Calculated properties

Q: What does HSE06 give for Y2Pt2In (P4/mbm)?
A: The bulk modulus is 104 GPa.

Q: What does HSE06 give for Ta<sub>2</sub>Mn (No. 139)?
A: The bulk modulus is 237 GPa.

Q: What does PBEsol give for W3Sn (Pm-3n)?
A: The bulk modulus is 263 GPa.

Task: estimate the r²SCAN result for CrBaPO6 (#149) (at the lattice parameters of BaMoPO6).
Answer: bulk modulus 88 GPa

Q: What does PET-OMAD-S (machine-learned potential) give for LiAgGa2Sn2Se8 (Imm2)?
A: The bulk modulus is 54 GPa.

Task: estimate the HSE12s result for YAu (No. 63).
Answer: bulk modulus 82 GPa

Task: estimate the PET-OMat-S (machine-learned potential) result for Ti<sub>2</sub>FeIr<sub>2</sub>CuGa<sub>2</sub> (No. 82).
Answer: bulk modulus 182 GPa

Q: What does r²SCAN give for Nb2Mn3Au (P63/mmc)?
A: The bulk modulus is 243 GPa.

Q: What does PET-OMat-S (machine-learned potential) give for Pt3Rh2CuAl6 (Cmmm)?
A: The bulk modulus is 173 GPa.

Q: What does WC give for LiZrRhSi (No. 216)?
A: The bulk modulus is 154 GPa.

Q: What does r²SCAN give for MgSb2O6 (P-421m) (on the lattice of MgBi2O6)?
A: The bulk modulus is 81 GPa.

Task: estimate the EAM (force field) result for Ti<sub>3</sub>Co<sub>4</sub> (No. 139).
Answer: bulk modulus 139 GPa

Q: What does r²SCAN give for CaNb<sub>2</sub>Se<sub>6</sub> (No. 12)?
A: The bulk modulus is 39 GPa.

Q: What does PET-OMat-S (machine-learned potential) give for La<sub>6</sub>MoO<sub>12</sub> (No. 148)?
A: The bulk modulus is 120 GPa.

Task: estimate the PET-OMAD-S (machine-learned potential) result for NaScTe<sub>2</sub> (No. 194).
Answer: bulk modulus 35 GPa

Q: What does r²SCAN give for CsCl-type TiRu?
A: The bulk modulus is 230 GPa.